Computed values

MgZnO₂ in space group Pmc2₁ doped to 2.6×10²¹ cm⁻³ with W on the Mg sublattice (12.5% of sites), chemically ordered alloy, periodic neutral impurities, r2SCAN lattice of the undoped host, spin-orbit coupling neglected / LAK on r²SCAN geometries (remark: not checked against measurements; the host is distorted throughout the cell) / doping-induced valence band edge shift (aligned at the host cores) -0.066 eV / VBM spectral weight 58 % / W-projected weight of the valence-band edge 0.3 % / VBM spin splitting (minority − majority) 0.021 eV
reaction SiH₂I₂* → SiHI₂* + H* on Si-terminated PtSi(011) (axes b < a < c) precovered with 17.7 Pt per nm², cell cross-section 1.58 nm^2 / optB88-vdW//rev-vdW-DF2 (remark: the same calculation in rev-vdW-DF2 missed its lab check on clean surfaces' barriers; an adsorbed state may be short-lived; it may split as it lands; the saddle is mainly another motion than the bond's breaking) / activation energy from the adsorbed reactant 0.03 eV